Simulation summary

* the reaction 1/2 [CoCl2]2(g) + 5/2 SiH3N(CH3)2(g) → CoSi2(s) + 1/2 SiCl4(g) + 5/2 HN(CH3)2(g) + 5/2 H2(g): ωB97M(2) with measured sublimation enthalpies and rev-vdW-DF2's formation energy of the solid (remark: the same calculation in ωB97M-V missed its lab check) reaction enthalpy at 298 K -2.65 eV
* the reaction Ru(acac)3(g) + 3/2 CH3CH(CH3)OH(g) → Ru(s) + 3/2 CH3C(CH3)O(g) + 6 C2H4(g) + 3 CO2(g), acac: acetylacetonate: ωB97M(2) with measured sublimation enthalpies (remark: the same calculation in ωB97M-V missed its lab check) reaction enthalpy at 298 K 3.26 eV
* reaction of gaseous MoBr$_4$ with 8 SiH$_2$Cl$_2$(g) to give solid MoSi$_2$, 4 SiCl$_4$(g), 2 SiBr$_2$(g) and 8 H$_2$(g): ωB97M-V with measured sublimation enthalpies and rev-vdW-DF2's formation energy of the solid (remark: this method missed its lab check) reaction enthalpy at 298 K -2.24 eV
* heterogeneous reaction Rh(CH$_2$CHCH$_2$)$_3$(gas) + 9 NH$_3$(gas) → Rh(solid) + 9 HCN(gas) + 33/2 H$_2$(gas): CCSD(T) with measured sublimation enthalpies reaction enthalpy at 298 K 14.01 eV
* reaction MoH2(EtCp)2(g) + 14 O2(g) → Mo(s) + 14 CO2(g) + 10 H2(g): ωB97M-V with measured sublimation enthalpies (remark: this method missed its lab check) reaction enthalpy at 298 K -57.31 eV
* the reaction 1/2 [IrCl3]2(g) + 3/2 HCHO(g) → Ir(s) + 3/2 CO(g) + 3 HCl(g): ωB97M(2) with measured sublimation enthalpies (remark: the same calculation in ωB97M-V missed its lab check) reaction enthalpy at 298 K -1.93 eV